r²SCAN+U+rVV10 gives CrSb2F12 in P-1 a calculated Eg (monolayer) of 1.55 eV, a calculated lowest spin-allowed direct gap of the isolated layer of 1.57 eV and a calculated monolayer band gap with spin-orbit coupling of 1.55 eV.